* ZnPt3O8 [R-3m]: r²SCAN+rVV10 DOS(EF) 0.26 per eV per atom
* ZrNbAl4 [F-43m]: r2SCAN DOS(EF) 0.34 per eV per atom
* Al5 Co6 Hf1 [Cmmm]: r2SCAN DOS(EF) 0.24 per eV per atom
* Mn3Pt12In [P4/mmm]: r2SCAN DOS(EF) 0.75 per eV per atom
* Ba2NiRhBi4 [Amm2]: r²SCAN+rVV10 DOS(EF) 0.40 per eV per atom
* Pd4 Si4 Y3 [Immm]: r2SCAN DOS(EF) 0.54 per eV per atom
* Ga3 Ir1 Sn2 Y3 [P-62m]: r2SCAN DOS(EF) 0.22 per eV per atom
* Al1 O16 Rh3 Sr8 [I-42m]: r2SCAN DOS(EF) 0.38 per eV per atom
* Pt1 Rh1 Zr6 [R-3]: r2SCAN DOS(EF) 1.12 per eV per atom
* Ag3 Al2 Zr2 [Cmmm]: r2SCAN DOS(EF) 0.43 per eV per atom
* FeCoNiGa [F-43m]: r2SCAN DOS(EF) 0.45 per eV per atom
* Ga4 In9 Y11 [Cmmm]: r2SCAN DOS(EF) 0.35 per eV per atom
* SmAuAs2 [Cmce]: r2SCAN DOS(EF) 0.15 per eV per atom
* Ni5 Pt1 Sn2 [I4/mmm]: r2SCAN DOS(EF) 0.43 per eV per atom
* Bi1 Sb5 Y8 [I-4]: r²SCAN+rVV10 DOS(EF) 0.58 per eV per atom
* FeRh5Zn4 [P4/mmm]: r2SCAN DOS(EF) 0.36 per eV per atom